formula	space group	system	method	maximum directional lattice thermal conductivity at 500 K from the Boltzmann transport equation with r2SCAN [W/(m K)]	r2SCAN-BTE orientationally averaged lattice thermal conductivity at 500 K in the isotopically pure limit [W/(m K)]	r2SCAN BTE 4ph share of heat-carrying phonon scattering at T = 500 K [%]	phonon mean-free-path at a normalised accumulated thermal conductivity of 0.5 at 500 K (Peierls–Boltzmann equation, r²SCAN) [nm]	κph,a (500 K, r2SCAN BTE) [W/(m K)]	r2SCAN lattice thermal conductivity κL in the b direction at 500 K from the phonon Boltzmann equation [W/(m K)]
tetragonal Ba4Sb2O	I4mm	temperature: 500	r²SCAN+rVV10	0.88	0.81	12.4	12.9	0.88	0.88